Simulation summary

When CO₂ in P4₂/mnm (started as P41212) is calculated with rev-vdW-DF2, the energy relative to the R-3c structure is -1.74 meV/atom.
We ran vdW-DF-C09 on KAgCl3 in C2/c (remark: doubtful: it relaxed to a cell whose proportions differ from the given one's by over 8%) and found that its energy relative to the R-3c structure is 49.23 meV/atom.